Computed values

SnSeTe in Immm, #71 (under 4.5 GPa) was studied in rVV10, where its lattice parameter a equals 3.829 Å, its unit cell dimension b equals 7.619 Å, its lattice parameter c equals 12.81 Å, its crystal density equals 5.782 g/cm3, its nearest-neighbor distance averaged over all atoms equals 2.670 Å and its average distance from the Sn site to its 4 nearest neighbors equals 2.706 Å.
Within DFT-PBEsol, Mn3Sn2Se2 in R-3m, #166 (ferromagnetic) is found to have a density of states within about 0.4 eV of the Fermi energy of 0.552 states/eV per atom, a DOS spin polarization near E_F of -20.31 % and a largest local spin magnetic moment μ_spin of 1.846 Bohr magnetons.
Nb5B6 in Cmmm, #65 (-2.4% (100) biaxial strain) was studied in DFT-r2SCAN, where its longest B–neighbour distance in the first coordination sphere equals 1.906 Å and its (100) out-of-plane strain equals 1.292 %.
Within PBEsol+DMFT, ErCr2Ga2 in I4/mmm, #139 is found to have a largest long-lived d-shell local moment in the paramagnetic state of 0.903 Bohr magnetons, a max. d-shell μ_inst of 2.337 Bohr magnetons and a quasiparticle mass enhancement of 1.783.